formula, symmetry, system, theory, defect formation energy [eV]
Ca₃YNi₈, "Cm, monoclinic", "V_Ca⁰ (next to 3 Ca, 12 Ni and 1 Y), 36-atom cell, μ_i = μ_i(pure element)", DFT (r2SCAN), 0.71